r2SCAN+rVV10 run on gadolinium gold antimonide (GdAuSb) in P6₃/mmc, no. 194 finished: shear elastic modulus = 38 GPa, tensile modulus = 99 GPa
HSE run on tricesium bismuthide in Fm3̄m, no. 225 finished: volume per atom = 52.2 Å³ per atom